formula  symmetry  theory  E_form [eV atom⁻¹]
scandium zinc boride (Sc3ZnB4)  P-6m2, no. 187  r²SCAN  -0.7
Ag4Sn  R-3m  r2SCAN+rVV10  0.1